Simulation summary

According to PBEsol, a two-dimensional structure of SnSeTe (remark: without LO-TO splitting) has a highest Γ-point phonon frequency of 217 cm-1.
At the RPBE level, MgZnCl$_4$ in Cmmm shows a reciprocal of the direction-averaged inverse hole effective mass of 1.820 m0.
According to PET-MAD-S 1.6 (machine-learned potential), GeSi5 in I-4m2 (-0.5% biaxial strain in the (110) plane) has a volume per atom of 20.5 Å^3/atom.
According to PBE, Cd$_4$Zn$_4$STe$_7$ in Cm has a volume per atom of 31.4 Å^3/atom.